ordered InSn0.5Ge0.5Te2 (P2/m) by WC (remark: doubtful: it includes the strain energy of another functional's geometry) => heat of formation -0.24 eV per atom
scandium oxide bromide (C2/m), on the lattice of ScOI by DD-r²SCANH => calculated E_gap 6.04 eV